Computed values

As measured, PbS (Fm-3m) has a band gap of 0.42 eV (300 K). Calculations on lead(II) sulfide in P6₃/mmc, no. 194 with HSE06 yield a calculated Eg of 0.34 eV.

With r2SCAN, we obtain for AgSn₄Se₅ (110) in I4/m, no. 87 (6.5 Å slab) a calculated Eg of 0.00 eV.